compound & space group & case & method & result \\
\hline
elemental selenium & P3121, no. 152 & +3% biaxial strain in the (0001) plane, other dimensions held & PET-OMat-S+D3(BJ) (machine-learned potential) & elastic strain energy 5.671 meV atom⁻¹; average of the two in-plane principal stresses (tension taken as positive) 1.069 GPa \\
Hf3ZrO8 & Amm2 & +3% uniaxial strain along [001], other dimensions held & MACE-MPA-0 (machine-learned potential) & elastic strain energy 7.646 meV atom⁻¹; uniaxial tensile stress (negative in compression) 6.746 GPa \\
Pd2Ni2SiGe3 & Pm, no. 6 & -3% biaxial strain in the (001) plane & PET-OMat-S (machine-learned potential) & elastic strain energy 15.15 meV atom⁻¹; average of the two in-plane principal stresses (tension taken as positive) -5.480 GPa \\
In3AlO6 & R3, no. 146 & -0.8% biaxial strain in the (0001) plane & DFT (PBEsol) & elastic strain energy 1.894 meV atom⁻¹; average of the two in-plane principal stresses (tension taken as positive) -3.032 GPa \\
Si3Ge2Sn & Imm2, no. 44 & +0.5% biaxial strain in the (001) plane & PET-OMat-S (machine-learned potential) & elastic strain energy 0.387 meV atom⁻¹; average of the two in-plane principal stresses (tension taken as positive) 0.516 GPa \\
boron thiophosphate & I222, no. 23 & +3.6% biaxial strain in the (001) plane & rev-vdW-DF2 & elastic strain energy 14.18 meV atom⁻¹; average of the two in-plane principal stresses (tension taken as positive) 3.040 GPa \\
SnGe9 & Imm2, no. 44 & -2% biaxial strain in the (100) plane & MACE-MPA-0 (machine-learned potential) & elastic strain energy 8.568 meV atom⁻¹; average of the two in-plane principal stresses (tension taken as positive) -2.864 GPa \\
rock-salt LiCl & Fm-3m & -2% biaxial strain in the (001) plane & PBE+D4 & elastic strain energy 3.060 meV atom⁻¹; average of the two in-plane principal stresses (tension taken as positive) -1.572 GPa \\
molybdenum(IV) sulfide & - & 2D sheet, +0.8% uniaxial strain in its plane, at right angles to a shortest lattice vector & DFT (PBEsol) & elastic strain energy 0.708 meV atom⁻¹; uniaxial stress as force per unit width (positive for tension) 1.053 N/m \\
Na2NiO2 & Immm, no. 71 & +3% uniaxial strain along [100] & PET-MAD-S 1.6 (machine-learned potential) & elastic strain energy 7.942 meV atom⁻¹; uniaxial tensile stress (negative in compression) 6.979 GPa \\
MoSSe & P-6m2, no. 187 & -2.25% biaxial strain in the (0001) plane & PET-OMat-S+D3(BJ) (machine-learned potential) & elastic strain energy 14.41 meV atom⁻¹; average of the two in-plane principal stresses (tension taken as positive) -5.718 GPa \\
CaCu2O2 & I41/amd, no. 141 & +2.25% shear strain between [110] and [001] & PBE+D3 & elastic strain energy 0.631 meV atom⁻¹; shearing stress 0.700 GPa \\
Ruddlesden-Popper distrontium stannate & I4/mmm, no. 139 & -1.5% biaxial strain in the (001) plane & DFT (PBE) & elastic strain energy 4.720 meV atom⁻¹; average of the two in-plane principal stresses (tension taken as positive) -3.251 GPa \\
Pb2GeSi5 & Cmm2, no. 35 & +1.6% uniaxial strain along [001] & DFT (LDA) & elastic strain energy 1.431 meV atom⁻¹; uniaxial tensile stress (negative in compression) 1.202 GPa \\
Ga4AlAsPSb3 & Cm, no. 8 & +3% uniaxial strain along [001] & DFT (r2SCAN) & elastic strain energy 8.495 meV atom⁻¹; uniaxial tensile stress (negative in compression) 3.475 GPa \\
SnSi2Ge3 & Imm2, no. 44 & -3% uniaxial strain along [010], other dimensions held & SevenNet-l3i5 (machine-learned potential) & elastic strain energy 7.695 meV atom⁻¹; uniaxial tensile stress (negative in compression) -3.500 GPa \\
Nb3Sb & Pm-3n, no. 223 & -3.6% biaxial strain in the (001) plane, other dimensions held & CHGNet 0.3.0 (machine-learned potential) & elastic strain energy 59.17 meV atom⁻¹; average of the two in-plane principal stresses (tension taken as positive) -16.05 GPa \\
Ge9Si & R3m, no. 160 & +1.2% biaxial strain in the (0001) plane & GFN1-xTB (tight binding) & elastic strain energy 2.883 meV atom⁻¹; average of the two in-plane principal stresses (tension taken as positive) 1.563 GPa \\
wurtzite AlN & P63mc & +0.75% shear strain between [0001] and [1-100] & AM05 & elastic strain energy 0.206 meV atom⁻¹; shearing stress 0.844 GPa \\
NaInO2 & R-3m & +2.4% biaxial strain in the (0001) plane & DFT (PBEsol) & elastic strain energy 11.04 meV atom⁻¹; average of the two in-plane principal stresses (tension taken as positive) 5.950 GPa \\
tantalum(V) oxide & Pmmn, no. 59 & +2% biaxial strain in the (100) plane & DFT (PBEsol) & elastic strain energy 11.85 meV atom⁻¹; average of the two in-plane principal stresses (tension taken as positive) 6.734 GPa \\
Mg2ZnO3 & P-3m1, no. 164 & -0.75% biaxial strain in the (0001) plane & DFT (PBEsol) & elastic strain energy 1.390 meV atom⁻¹; average of the two in-plane principal stresses (tension taken as positive) -2.868 GPa \\
ScAl3O6 & Cm & -0.5% biaxial strain in the (100) plane & CHGNet 0.3.0+D3(BJ) (machine-learned potential) & elastic strain energy 0.491 meV atom⁻¹; average of the two in-plane principal stresses (tension taken as positive) -1.567 GPa \\
aluminium arsenide & - & +0.75% biaxial strain in the (001) plane & PBE+D3(BJ) & elastic strain energy 0.849 meV atom⁻¹; average of the two in-plane principal stresses (tension taken as positive) 0.796 GPa \\
MgZn2-type ScOs2 & - & +1.5% uniaxial strain along [1-100] & PET-OMat-S (machine-learned potential) & elastic strain energy 1.885 meV atom⁻¹; uniaxial tensile stress (negative in compression) 2.408 GPa \\
WMoN2 & Cc, no. 9 & -3% biaxial strain in the (001) plane & SevenNet-0 (machine-learned potential) & elastic strain energy 42.53 meV atom⁻¹; average of the two in-plane principal stresses (tension taken as positive) -22.51 GPa \\
calcium digermanide & P63mc, no. 186 & +3% biaxial strain in the (0001) plane & PET-MAD-S 1.6 (machine-learned potential) & elastic strain energy 15.24 meV atom⁻¹; average of the two in-plane principal stresses (tension taken as positive) 3.344 GPa \\
TiO2 & Pnma & +1.5% biaxial strain in the (001) plane & DFT (PBE) & elastic strain energy 0.570 meV atom⁻¹; average of the two in-plane principal stresses (tension taken as positive) 0.570 GPa \\
Ge2SbAlSe5 & P3m1 & -0.8% biaxial strain in the (0001) plane & rev-vdW-DF2 & elastic strain energy 1.069 meV atom⁻¹; average of the two in-plane principal stresses (tension taken as positive) -0.892 GPa \\
Mg2CdZn3O6 & P3m1, no. 156 & +1% biaxial strain in the (0001) plane & MACE-MPA-0 (machine-learned potential) & elastic strain energy 1.301 meV atom⁻¹; average of the two in-plane principal stresses (tension taken as positive) 1.577 GPa \\
arsenic(III) selenide & C2/m, no. 12 & +1.5% biaxial strain in the (100) plane & DFT (LDA) & elastic strain energy 3.372 meV atom⁻¹; average of the two in-plane principal stresses (tension taken as positive) 1.588 GPa \\
tetragonal WSi2 & I4/mmm & -1.2% uniaxial strain along [110] & PET-OMAD-S (machine-learned potential) & elastic strain energy 2.587 meV atom⁻¹; uniaxial tensile stress (negative in compression) -5.213 GPa \\